| Formula | Symmetry | Method | Remark | Result | lab value |
|---|---|---|---|---|---|
| As4S4 | C2/c | r2SCAN+rVV10 | - | ρ 3.54 g/cm3 | As4S4 (realgar, P21/c): density 3.477 g/cm³ |
| Pt2GaSn | P21/m | DFT-r2SCAN | - | 46 component of the elastic stiffness tensor in Voigt notation -4.8 GPa | - |
| Ca2Mn2Si4O11(OH)4·2H2O | C2 | r2SCAN+U | - | hole effective mass along [010] 1.2 m_e; hole mass along the a-axis 2.6 m_e | - |
| Ba3AuIn | Fmmm | DFT-r2SCAN | - | interband imaginary permittivity ε″ at 0.5 eV 46; interband imaginary permittivity ε″ at 0.75 eV 42; interband imaginary permittivity ε″ at 1 eV 29; interband imaginary permittivity ε″ at 1.25 eV 21; interband imaginary permittivity ε″ at 1.5 eV 15; interband imaginary permittivity ε″ at 2 eV 11 | - |
| TmBr2F | Immm | r2SCAN+rVV10 | 4f levels left out | theoretical Eg 4.11 eV | - |
| monoclinic CuF2 | - | DFT-r2SCAN | - | linear pressure coefficient of Eg -35.1 meV/GPa; theoretical derivative of the band gap with respect to ln V 2.82 eV; theoretical direct band gap deformation potential ∂Eg,dir/∂ln V 2.46 eV; slope of ln(magnetic moment) vs. ln(volume) 0.05; bulk modulus B 80.5 GPa | - |
| CaSb3F15 | P212121 | r2SCAN+SOC | - | valence-band spin splitting 0.00 meV; spin-splitting energy ΔE (CB) 8 meV | - |
| Ga4SnS7 | Pmn21 | DFT-r2SCAN | - | Sn-site Vzz -14.7 ×10²¹ V/m²; (Vxx − Vyy)/Vzz at the Sn site 0.49 | - |
| SrRhIrGe2 | P4/nmm | DFT-r2SCAN | - | CIE L* 79; a* 4; b* 3; C* 5 | - |
| FeSeO4 | Cmcm | r2SCAN+U | - | nearest-neighbour bond length d(Se–O) 1.63 Å; nearest-neighbour bond length d(Fe–O) 2.04 Å | - |
| C17H14ClCuN5O2 | P-1 | r2SCAN+rVV10 | - | Cu-site Vzz -11.0 ×10²¹ V/m²; (Vxx − Vyy)/Vzz at the Cu site 0.23; magnitude of the Cu quadrupole coupling constant 58.4 MHz; highest-frequency Cu NQR line 29.4 MHz; Cl-site Vzz 12.9 ×10²¹ V/m²; (Vxx − Vyy)/Vzz at the Cl site 0.11 | - |
| RbCeSe2 | R-3m | r2SCAN+rVV10 | - | CBM effective mass 16.00 m_e | - |